| crystal | space group | case | functional | remark | result |
|---|---|---|---|---|---|
| UAsTe | P4/nmm | Se_Te, 1 of 8 replaced | rVV10 | - | density of states N(E) averaged over approximately E_F ± 0.4 eV 1.558 states/eV per atom; spin polarization near E_F 80.41 %; total spin magnetic moment of the cell 18.81 μ_B; largest atomic spin magnetic moment 2.133 μ_B |
| Ca₆Sn₂O | P3̄m1 | - | DFT-r2SCAN | - | ΔE_f -1.2 eV per atom |
| Ca2SiO4 | C2/c | (001) surface, 8.9 Å film | HISS | - | valence band maximum below the vacuum level 8.2 eV |
| NbV₅W₄ | P4/mmm | (1 1 0) face, 8.6 Å slab | DFT-HSE06 | - | work function Φ 4.9 eV |
| FePdNi₂N | P4/mmm | Zn_Fe, 1 of 6 replaced | DFT-HSE06 | doubtful: it includes the strain energy of another functional's geometry | substitution energy 0.6 eV |
| Cu2ZnI4 | I-42m | neutral I vacancy, 35-atom cell | r²SCAN+D3(BJ)-ATM | - | total spin magnetic moment of the cell 1 μ_B; largest atomic spin magnetic moment 0.349 μ_B |
| Al₂BP₃ | Imm2 | (1 0 0) face, 3.6 Å slab | DFT-r2SCAN | - | valence band maximum below the vacuum level 6.0 eV |
| Pt₂Co₂SiGe | P4mm | - | DFT-HSE06 | doubtful: the cell isn't fully relaxed | density of states N(E) averaged over approximately E_F ± 0.4 eV 0.263 states/eV per atom; spin polarization near E_F -0.47 %; largest atomic spin magnetic moment 1.587 μ_B |
| In3N2P | P3m1 | Cd substituting for In (site 3 of 6), 1 in 18 | DFT-r2SCAN | - | cell parameter a 3.714 Å; lattice constant c 18.52 Å; average distance from the dopant site to its nearest neighbor 2.185 Å; lattice volume change on a per-atom basis -0.735 % |
| Fe₄Co₃Ni₉ | P4̄m2 | - | r²SCAN+rVV10 | doubtful: it includes the strain energy of another functional's geometry | ΔE_f -0.1 eV per atom |
| Al₂NP | Pmn2₁ | neutral P_Al (4-fold site), 32-site supercell | DFT-r2SCAN | - | maximum atomic displacement in the host lattice 0.476 Å |
| Na2ScCrO4 | P2/m | neutral O vacancy (3-fold site), 32-atom cell | LDA+U | - | total spin magnetic moment of the cell 12 μ_B; largest atomic spin magnetic moment 3.081 μ_B |
| La₂FePdO₆ | R3̄ | neutral Vac_La, 30-site supercell | DFT-r2SCAN | not the ground state | mean outward relaxation of the nearest neighbours around the defect 0.172 Å; maximum atomic displacement in the host lattice 0.300 Å |
| CsMnBiCl₆ | P312 | - | AM05 | - | total magnetic moment per atom 0.6 Bohr magnetons per atom |
| Mn9Fe3Co2Ge2 | Pm | - | DFT-r2SCAN | doubtful | V/N 12 A^3/atom |
| Ga₂GeO₅ | Pnnm | - | DFT-PBEsol | - | ΔE_f -1.8 eV per atom |
| Y2CoNi3Si3Ge | P-4m2 | - | DFT-PBEsol | - | density of states N(E) averaged over approximately E_F ± 0.4 eV 0.553 states/eV per atom; spin polarization near E_F 0.59 %; largest atomic spin magnetic moment 0.269 μ_B; enthalpy of mixing ΔH_mix from the P4̄m2 end members Y₂CoNi₃Ge₄ and Y₂CoNi₃Si₄ 8.760 meV/atom |
| CrAlSe₃ | Cmc2₁ | ultrathin sheet, layer number N = 1 | DFT-HSE06 | - | theoretical energy band gap 1.4 eV |
| MnAl4 | I4/m | (110) surface, 13.2 Å film | TASK | - | total magnetic moment per atom 0.6 Bohr magnetons per atom |
| Sc₂In₂GaN₅ | C2/m | (1 1 0) face, 12.1 Å slab | DFT-HSE06 | - | electron affinity (EA) 3.1 eV |
| Sr₂PdAg | Fm3̄m | (1 1 0) face, 10.6 Å slab | rev-vdW-DF2 | doubtful: it includes the strain energy of another functional's geometry | γ_surf 0.7 J/m2 |
| Ag₂Cu₃ | R3̄m | (0001) face, 10.7 Å slab | MACE-MPA-0 (machine-learned potential) | - | γ_surf 0.6 J/m2 |
| ScBiSb₂Se₆ | Cm | - | DFT (LDA) | - | V/N 25 A^3/atom |
| BaAuSn₃ | I4mm | (1 0 0) face, 7.5 Å slab | DFT-HSE06 | - | work function Φ 3.8 eV |